Calculated properties

Formula	Symmetry	System	Functional	Result
CsVN<sub>2</sub>	Fd-3m	-1% uniaxial strain along [110]	PET-OMat-S+D3(BJ) (machine-learned potential)	strain energy 0.624 meV per atom; applied uniaxial stress (σ > 0 for tension) -1.146 GPa
Pb<sub>4</sub>SnSe<sub>3</sub>Te<sub>2</sub>	R3m	-1.5% biaxial strain in the (11-20) plane	GFN1-xTB (tight binding)	strain energy 6.945 meV per atom; half-trace of the in-plane stress tensor (compression negative) -2.821 GPa
Ta<sub>2</sub>CoIrGe<sub>2</sub>	Pmc2<sub>1</sub>	-1.2% biaxial strain in the (100) plane	r2SCAN	strain energy 4.810 meV per atom; half-trace of the in-plane stress tensor (compression negative) -4.356 GPa
LaAlF<sub>6</sub>	Fm-3m	+2% uniaxial strain along [110], other dimensions held	rSCAN	strain energy 2.166 meV per atom; applied uniaxial stress (σ > 0 for tension) 2.586 GPa
epsilon-tantalum(III) nitride	P-62m	+3% uniaxial strain along [1-100], other dimensions held	PBEsol	strain energy 16.45 meV per atom; applied uniaxial stress (σ > 0 for tension) 15.48 GPa
FeIr<sub>3</sub>	Pm-3m	+2.25% biaxial strain in the (111) plane, other dimensions held	MACE-MPA-0 (machine-learned potential)	strain energy 30.16 meV per atom; half-trace of the in-plane stress tensor (compression negative) 14.25 GPa
NiAgCu<sub>5</sub>	R3m	+2% biaxial strain in the (0001) plane	SevenNet-l3i5 (machine-learned potential)	strain energy 6.907 meV per atom; half-trace of the in-plane stress tensor (compression negative) 4.246 GPa
Fe<sub>4</sub>Pd<sub>3</sub>Ni	I4/mmm	-0.8% biaxial strain in the (001) plane	SevenNet-l3i5 (machine-learned potential)	strain energy 1.206 meV per atom; half-trace of the in-plane stress tensor (compression negative) -1.879 GPa